Within r2SCAN+rVV10 on r2SCAN geometries, one impact of a neutral 25 eV Kr atom on monoclinic-phase HfO₂(1̄11) without adsorbates (incident along the normal, on a line that passes 0.80 Å from O 1.2 Å below the top and 1.59 Å from Hf 1.2 Å below the top, slab at 0 K, at the moment of the greatest force on the projectile) (remark: not checked against measurements; one trajectory, not a mean) is found to have a potential energy U, with U = 0 for the slab at rest and the projectile infinitely far away of 12.03 eV.